We ran TASK on H interstitial near the m-HfO₂(001)/a-SiO₂ interface (0.9 Å into the amorphous SiO2 from interface 1, bonded to 1 O at charge +1, bonded to 1 Si at charge -1) (remark: one site in one model; one charge is only metastable; the H stays a proton, with its electrons on the stack's own atoms; the same calculation in HSE06 missed its lab check) and found that its thermodynamic transition level ε(+1/0) referenced to the valence band maximum of monoclinic HfO₂ is 5.73 eV.